Calculated properties

formula	space group	case	functional	remark	substitution energy E_sub [eV]
Ta3B2	P4/mbm	Sc substituting for Ta (12-fold site), 1 in 18	PBEsol	-	1.17
Ba2Pt8As	Cm	La-on-Ba substitution, site fraction 1/6	mBEEF	doubtful: it includes the strain energy of another functional's geometry	-1.76
Ba4RhO6	I4/mmm	Sr-on-Ba substitution (6-fold site), site fraction 1/12	r2SCAN	-	-0.14
La3Ir2	R-3	Y-on-La substitution (14-fold site), site fraction 1/18	HSE06	doubtful: it includes the strain energy of another functional's geometry	-0.40
2H-CuAlO2	P6_3/mmc	Tl-on-Al substitution, site fraction 1/18	MS-B86bl	doubtful: it includes the strain energy of another functional's geometry	8.22
BaRh6Si4	P-6m2	Ga-on-Si substitution (9-fold site), site fraction 1/12	PBEsol	-	1.45
KC	I4_1/acd	P-on-C substitution, site fraction 1/16	r2SCAN	-	0.60
Ca2Ni12P7	P-6	Te-on-P substitution (9-fold site), site fraction 1/14	HSE06	-	1.38
skutterudite IrP3	-	Pb-on-P substitution, site fraction 1/24	r2SCAN	-	3.09
LaYRuPd	F-43m	Co-on-Ru substitution, site fraction 1/8	MS0	doubtful: it includes the strain energy of another functional's geometry	0.42
α-quartz SiO2	P3221	Pd substituting for Si, 1 in 18	BEEF-vdW	-	11.15
ordered Sr0.5Ca2.5Mg2	P4/mmm	Hf-on-Ca substitution (site 2 of 3), site fraction 1/20	r2SCAN	-	1.86
ordered Sc0.5Al0.5N	P4mm	Zr-on-Sc substitution (site 1 of 3), site fraction 1/12	HSE06	doubtful: it includes the strain energy of another functional's geometry	0.91
V2MoFe	P4/mmm	Cu-on-Fe substitution, site fraction 1/8	r2SCAN	doubtful: the reference from which the result counts may be unsound	0.36
MgB7	C2/m	Sb-on-Mg substitution (12-fold site), site fraction 1/8	r2SCAN+rVV10	-	7.40
MgTiTa	P4/nmm	W-on-Ta substitution, site fraction 1/8	PBEsol	-	-0.15
TaMnPt2	P4/mmm	Hf-on-Ta substitution, site fraction 1/8	r2SCAN+rVV10	-	-1.10
WNbS4	P-6m2	Fe-on-Nb substitution, site fraction 1/4	r2SCAN+D3(BJ)	-	2.22
MgAg2SnS4	P-42m	Pb substituting for Ag, 1 in 8	HSE06	doubtful: it includes the strain energy of another functional's geometry	1.14
ordered Hg0.5Zn0.5SnSb2	I-4	In-on-Sn substitution (site 2 of 2), site fraction 1/8	r2SCAN+rVV10	-	-0.18
Ta3WIr4	Pmmm	Ag-on-Ir substitution (next to 4 Ir and 8 Ta), site fraction 1/16	r2SCAN	-	2.06
AuCu7Sn8	P2/m	Bi substituting for Sn (site 3 of 3), 1 in 16	SOGGA	doubtful: it includes the strain energy of another functional's geometry	0.46
LaAg3Al2	P6/mmm	In-on-Al substitution, site fraction 1/12	HSE06	doubtful: it includes the strain energy of another functional's geometry	0.20
ZrNbO4F	P222_1	La-on-Zr substitution, site fraction 1/4	MACE-MPA-0 (machine-learned potential)	-	0.35